monoclinic CdSn2IBr5 (space group Cm)
functional: HSE06
remark: doubtful
electron band mass: 0.47 m_e

Ag2Pb2Se3 (space group C2/m)
functional: r2SCAN
electron band mass: 0.20 m_e

tetragonal MgHgSnPbP4 (space group I-4)
functional: HISS+SOC
electron band mass: 0.10 m_e

monoclinic Rb2CaThS4 (space group P2/m)
functional: optB88-vdW
electron band mass: 0.78 m_e

tetragonal Ca2ScAgO4 (space group P4/mmm)
functional: TASK
electron band mass: 1.23 m_e

half-Heusler TaFeSb (space group F-43m)
functional: LDA
electron band mass: 0.34 m_e

BeCaSnSiP4 (space group I-4)
functional: r2SCAN
electron band mass: 0.33 m_e

CsMg4P2As (space group P4/mmm)
functional: LDA (VWN)
electron band mass: 0.35 m_e

orthorhombic monocalcium gallate (CaGa2O4) (space group Cmcm)
functional: TASK
electron band mass: 0.32 m_e

rhombohedral Cd2YBiO6 (space group R3)
functional: HISS
electron band mass: 0.33 m_e

orthorhombic InGa4As5 (space group Imm2)
functional: r2SCAN
electron band mass: 0.04 m_e

BaNbSbO6 (space group Cm)
functional: r2SCAN
remark: doubtful
electron band mass: 3.42 m_e